Simulation summary

When tetragonal ZnGa2Te4 (I-42m) is calculated with r2SCAN+rVV10, the electron density of states mass is 0.44 m_e, the effective density of conduction states at 300 K is 7.3e+18 per cm³, the distance to the next conduction band is 0.95 eV, the hole mass is 0.41 m_e, the hole density of states mass is 1.2 m_e and the effective density of valence states at 300 K is 3.1e+19 per cm³.
We ran HSE06 hybrid DFT on triclinic C30H22N6 (P-1) and found that its calculated band gap is 1.63 eV.
When tetragonal Sc2RuAuC (P4/mmm) is calculated with r2SCAN meta-GGA, the bulk modulus is 148 GPa.
When cubic VRu2Zn (Fm-3m) is calculated with r2SCAN meta-GGA, the mean Bader basin volume (V) is 9.2 Å³, the mean Bader basin volume (Ru) is 16.6 Å³ and the mean Bader basin volume (Zn) is 10.6 Å³.
When rhombohedral Mn4CrS8 (R-3m) is calculated with r2SCAN meta-GGA, the plasma frequency is 2.14 eV, the rms Fermi velocity is 3.23 ×10⁵ m/s, the resistivity times mean free path is 35.7 ×10⁻¹⁶ Ω m², the lowest plasma frequency is 2.04 eV, the highest plasma frequency is 2.19 eV and the resistivity times mean free path along best axis is 34.5 ×10⁻¹⁶ Ω m².
We ran r2SCAN meta-GGA on tetragonal Mn2Pd8S (P4/mmm) and found that its resistivity times mean free path along worst axis is 18.6 ×10⁻¹⁶ Ω m² and its spin polarisation of current is 18 %.
We ran r2SCAN meta-GGA on Sr3Mg3Ga8 (Immm) and found that its mean Bader basin volume (Sr) is 19.3 Å³, its mean Bader basin volume (Mg) is 12.3 Å³ and its mean Bader basin volume (Ga) is 26.8 Å³.
When orthorhombic KH2Te (Cmcm) is calculated with r2SCAN meta-GGA, the energy of formation is -0.43 eV/atom.
We ran r2SCAN meta-GGA on CaYP7O20 (C2/c) and found that its mean Bader basin volume (Ca) is 12.0 Å³, its mean Bader basin volume (Y) is 12.6 Å³, its mean Bader basin volume (P) is 2.9 Å³ and its mean Bader basin volume (O) is 18.0 Å³.
When tetragonal Hf2ZrZn (P4mm) is calculated with r2SCAN meta-GGA, the nearest neighbours (Hf–Zn) is 2.89 Å, the nearest neighbours (Zr–Zn) is 2.93 Å and the nearest neighbours (Hf–Hf) is 3.11 Å.
When rhombohedral Rb2HfW3O12 (R-3m) is calculated with r2SCAN meta-GGA, the hole mass (in the ab plane) is 3.8 m_e and the hole mass (along c) is 1.5 m_e.
When Mg3TaPd12 (P4/mmm) is calculated with r2SCAN meta-GGA, the unscreened plasma energy of free electrons is 3.79 eV, the least unscreened plasma energy over polarisations is 3.29 eV, the plasmonic quality −ε1/ε2 at 633 nm is 0.21, the sunlight absorbed by an opaque piece is 38 %, the daylight through a 10 nm film is 18 % and the width of hyperbolic range is 0.00 eV.
We ran r2SCAN meta-GGA on the 119Sn Mössbauer effect in tetragonal Sr2Ir3ZnSn4 (P-4m2) and found that its mean isomer shift against CaSnO3 or SnO2 is 1.65 mm/s.
We ran r2SCAN meta-GGA on Sr2PdScO6 (P21/c) and found that its volume is 12.7 Å³/atom.
We ran r2SCAN+rVV10 on triclinic C14H12Br4Hg2N4 (P-1) and found that its calculated least direct gap is 2.77 eV and its calculated band gap with spin-orbit coupling is 2.71 eV.
We ran HSE06 hybrid DFT on orthorhombic Sc2InTe4 (Cmcm) and found that its calculated band gap with spin-orbit coupling is 0.00 eV.